Calculated properties

When the Mg-Pd-Zn compound Mg2Pd2Zn (Immm) is calculated with PET-OMat-S (machine-learned potential), the formation enthalpy is -0.6 eV/atom. When the magnesium mercury zinc sulfide Mg2Hg3Zn3S8 (P3m1) is calculated with DFT-PBEsol, the harmonic mean of the directional hole effective masses is 0.344 m_0, the polycrystalline shear modulus in the Voigt-Reuss-Hill approximation is 20.03 GPa, the VRH Young's modulus is 54.41 GPa, the C11 is 89.04 GPa and the C12 is 50.38 GPa. We ran PBEsol+D3(BJ) on the barium bismuth oxide BaBi2O6 (P-31m) and found that its formation enthalpy is -1.4 eV/atom. We ran DFT-PBEsol on VNbMoP3 (R3) (-0.8% biaxial strain in the (0001) plane) (remark: without LO-TO splitting) and found that its ω_max(Γ) is 422 cm^-1.